Simulation summary

According to HSE06, the calcium cobalt silicide CaCo2Si2 (I4/mmm, no. 139) has a bulk elastic modulus of 120 GPa.
According to MACE-MPA-0 (machine-learned potential), intermetallic Nb2Mn3Co (R-3m, no. 166) has a bulk elastic modulus of 166 GPa.